Simulation summary

r2SCAN on HSE06 geometries predicts that the complex formed by interstitial O and interstitial O in alpha-Al<sub>2</sub>O<sub>3</sub> (space group R-3c) (charge +1, spin 1/2, about C1 symmetry, nucleus: Al with 6 O at 1.77 to 1.98 Å, 1.77 Å from the atom with the most spin) (remark: the isotropic part lacks core polarization) has a ²⁷Al isotropic hyperfine coupling constant of -19.7 MHz and a ²⁷Al dipolar hyperfine coupling b (A<sub>∥</sub> = a<sub>iso</sub> + 2b) of 1.06 MHz.

DD-PBE0 on HSE06 geometries predicts that O at an interstitial site in aluminum nitride (AlN) (charge -1, spin 1/2, about Cs symmetry, nucleus: Al with 1 O at 1.73 Å and 3 N at 1.88 Å, 3.14 Å from the atom with the most spin) (remark: this charge is never the stable one; the isotropic part lacks core polarization) has a ²⁷Al isotropic hyperfine coupling constant of -8.64 MHz and a ²⁷Al dipolar hyperfine coupling b (A<sub>∥</sub> = a<sub>iso</sub> + 2b) of 1.04 MHz.